Within r2SCAN+D3(BJ), an ultrathin sheet of YSI [Pmmn] (2 layers) is found to have an ionization potential of 6.89 eV.
Neutral Zr on the Hf site in HfZrO4 [I41md] (24-atom cell, from the pure elements) was studied in MACE-MPA-0 (machine-learned potential), where its defect formation energy equals 0.60 eV.
A neutral Al-on-In antisite (site 2 of 4) in In7AlSb8 [Amm2] (32-atom cell, from the pure elements) was studied in AM05 (remark: doubtful: it includes the strain energy of another functional's geometry), where its defect formation energy equals -0.01 eV.
Fe2Al(101) [I4/mmm] (13.6 Å film) was studied in PBEsol+DMFT, where its largest lasting moment of a d shell in the paramagnet equals 2.587 μB and its largest instantaneous moment of a d shell equals 2.755 μB.